Calculated properties

r2SCAN gives TaPd9Sn2 [P4/mmm] a mean Bader basin volume (Ta) of 12.8 Å³, a mean Bader basin volume (Pd) of 16.1 Å³ and a mean Bader basin volume (Sn) of 15.8 Å³.